Simulation summary

## PtPdAgGa (P4mm, no. 99)
r²SCAN+D3(BJ)+SOC results
electronic DOS in a window of about ±0.4 eV centered on the Fermi energy: 0.253 states/eV per atom